Calculated properties

compound, theory, formation energy [eV per atom]
double perovskite Ca₂ScSbO₆, r²SCAN+D3(BJ)-ATM, -3.02